Computed values

Within GGA-PBEsol, the band of the Si-O stretch of OH bonded to Hf and Si (one mode per cell) at the reacting site after the step O-H* + Hf(OMe)4 → O-Hf(OMe)3* + MeOH on OH-terminated α-cristobalite SiO₂(101) with 4.9 single Si-OH groups per nm² (in-plane cell area of 1.6 nm²) (remark: not checked against measurements; the product may have lower forms) is found to have an IR band intensity per simulation cell (electric field along the surface normal) of 38 km/mol.

Within GGA-PBEsol, the band of the umbrella of CH3 bonded to Si (one mode per cell) at the reacting site after the step SiH3CH3(g) → SiH2CH3* + H* (at two bonded surface atoms (bare Ge and bare Ge)) on otherwise H-passivated (110) surface of Si (in-plane cell area of 1.3 nm²) (remark: not checked against measurements; the product may have lower forms) is found to have an IR band intensity per simulation cell (electric field along the surface normal) of 4.2 km/mol.